O-vacancy defect near the interface of an amorphous ZrO2 film on amorphous Al2O3, 1.1 Å from interface 2 in a-Al2O3, coordinated by 2 Al and 1 Zr by HSE (remark: one site in one model; shallow levels aren't counted; a lower structure may be missing) => stable charge with the Fermi level at the VBM of amorphous ZrO2 2 e, stable charge with the Fermi level at the CBM of amorphous ZrO2 0.00 e